* SrCd2P2 (strontium cadmium phosphide) (P-3m1): r²SCAN calculated Kane energy of the transition across the least direct gap 6.52 eV
* MgVO3 (Cmcm): r²SCAN+U calculated Kane energy of the transition across the least direct gap 0.00 eV, calculated height of the onset of absorption above the band gap 0.12 eV, birefringence at 589 nm 0.277, refractive index at 589 nm 1.98
* Sr2Cu2CoO2Se2 (I4/mmm), gap: HSE06, wavelength: 193, thickness: 500: r²SCAN+rVV10 calculated Kane energy of the transition across the least direct gap 1.18 eV
* Na5AsSe4Br2 (Amm2): r²SCAN calculated Kane energy of the transition across the least direct gap 0.00 eV
* TeSe2 (C2): r²SCAN calculated Kane energy of the transition across the least direct gap 2.65 eV
* double perovskite Sr2MgWO6 (I4/m), gap: G0W0, wavelength: 365, thickness: 500: r²SCAN calculated Kane energy of the transition across the least direct gap 0.00 eV
* Sr3TiO5 (I4/mcm): r²SCAN calculated Kane energy of the transition across the least direct gap 0.00 eV
* Cu2GeSeS2 (Cc): r²SCAN+rVV10 calculated Kane energy of the transition across the least direct gap 1.31 eV
* CsRe3O6F10 (P-1): r²SCAN calculated Kane energy of the transition across the least direct gap 0.00 eV
* Ca5Sn2As6 (Pbam): r²SCAN calculated Kane energy of the transition across the least direct gap 1.56 eV
* Hf2ZrN4 (hafnium zirconium nitride) (Pnma): r²SCAN calculated Kane energy of the transition across the least direct gap 0.00 eV
* ordered Mg0.5Zn0.5S (P-4m2): r²SCAN calculated Kane energy of the transition across the least direct gap 10.21 eV